ZrTi₂ (112̄0) (space group P6̄m2, no. 187), 9.4 Å film by EAM (force field) → surface energy σ 1.3 J/m^2
reidite (ZrSiO₄), (001)-oriented surface, 5.2 Å film by DFT (PBE) (remark: doubtful: it includes the strain energy of another functional's geometry) → surface energy σ 0.8 J/m^2
W₅Mo (010) (space group Cmmm, no. 65), 4.5 Å film by rSCAN (remark: doubtful: it includes the strain energy of another functional's geometry) → surface energy σ 3.2 J/m^2
CoWP (space group Pnma), (010) surface, 5.6 Å film by DFT (PBEsol) → surface energy σ 2.9 J/m^2
hcp Co (space group P63/mmc), (10-10) surface, 12.8 Å film by DFT (r2SCAN) (remark: doubtful: it includes the strain energy of another functional's geometry) → surface energy σ 2.4 J/m^2 [observed: Co (β (HCP), P63/mmc): mean surface energy 2.1 J/m²]
ordered Hf₀.₅Ti₀.₅N (001) (space group Pmmn, no. 59), 10.5 Å film by DFT-LDA (remark: doubtful: it includes the strain energy of another functional's geometry) → surface energy σ 3.1 J/m^2
SrMg2N2 (space group P-3m1), (11-20) surface, 5.5 Å film by PET-OMAD-S (machine-learned potential) → surface energy σ 1.5 J/m^2
CrTaO4 (space group I41md), (110) surface, 7.0 Å film by DFT (PBEsol) → surface energy σ 1.4 J/m^2
MnRuP₂ (001) (space group P2₁/m, no. 11), 6.0 Å film by PET-OMat-S (machine-learned potential) → surface energy σ 1.8 J/m^2
orthorhombic PbCl₂ (010), 9.0 Å film by DFT (PBE) (remark: doubtful: it includes the strain energy of another functional's geometry) → surface energy σ 0.0 J/m^2
ZnSiPAs (112̄0) (space group R3m, no. 160), 7.8 Å film by PBE+D3 (remark: doubtful: it includes the strain energy of another functional's geometry) → surface energy σ 0.7 J/m^2
ordered Zr₀.₅Ti₀.₅Si₂ (110) (space group F222, no. 22), 4.3 Å film by WC (remark: doubtful: it includes the strain energy of another functional's geometry) → surface energy σ 2.0 J/m^2